DFT results

crystal; symmetry; system; functional; distance from the Ni atom to its nearest neighbour, P (charge 0) [Å]; displacement of the Ni atom from the lattice site (charge 0) [Å]; distance from the Ni atom to its nearest neighbour, P (charge -1) [Å]; displacement of the Ni atom from the lattice site (charge -1) [Å]; distance from the Ni atom to its nearest neighbour, P (charge -2) [Å]; displacement of the Ni atom from the lattice site (charge -2) [Å]
GaAl3P4; P-43m; Ni on Al's site, an ordered alloy; HSE06; 2.29; 0.01; 2.32; 0.13; 2.30; 0.02